DFT results

Formula, Space group, System, Functional, Remark, Result
γ-indium monoselenide, R3m, "neutral V(Se), Se-rich regime", r2SCAN+rVV10, -, energy of formation 2.6 eV
cubic Cd7Ag24O32, I23, -, r²SCAN, -, modulus of elasticity in shear 18 GPa; Young's modulus (Y) 52 GPa
hexagonal Mg2TeSe, P-6m2, -, HSE06, -, theoretical VBM–CBM gap 1.9 eV
triclinic Ti2Cu2O5, P-1, -, r²SCAN, -, mean atomic volume 16 Å³ per atom
monoclinic Tc7MoAs15Te, Pm, (101) surface plane, r²SCAN, -, "Ead (intact H2O, r2SCAN) -0.89 eV"
HfTa3Co2, Fmm2, "(010) surface, no spin", r²SCAN, -, surface energy 2.7 J/m^2
trigonal Bi4NaS7, P-3m1, (0001) surface plane, r2SCAN+rVV10, -, surface energy 0.2 J/m^2
tetragonal AlSr2Si2O6N, P-42_1m, (101) surface plane, r²SCAN, -, surface energy 1.4 J/m^2
hexagonal Be3ZnTe4, P6_3mc, -, r²SCAN, -, heat of formation -0.5 eV/atom
KCu4Au4, Cmmm, -, r2SCAN+rVV10, -, mean atomic volume 18 Å³ per atom
rhombohedral Nb3ScBa3O12, R-3m, -, HSE06, -, theoretical VBM–CBM gap 3.6 eV
trigonal Hf2Pb2Ge11O30, P-31m, "(0001) surface plane, against: GaN", "DD-RSH-CAM, as a correction to r2SCAN+rVV10", about 1.6 eV less on a face of like energy, ionization energy (IE) calculated with the DD-RSH-CAM hybrid functional 11.78 eV; DD-RSH-CAM electron affinity 8.01 eV
MgZrN2, Fd-3m, -, r²SCAN, -, mean atomic volume 12 Å³ per atom
orthorhombic IrY3Ge2, Cmcm, -, r²SCAN, -, mean atomic volume 22 Å³ per atom
tetragonal Th2O2TeS, P4/nmm, -, r2SCAN+rVV10, -, heat of formation -3.2 eV/atom
monoclinic Ho2GeO5, P2_1/c, -, r²SCAN, -, heat of formation -3.2 eV/atom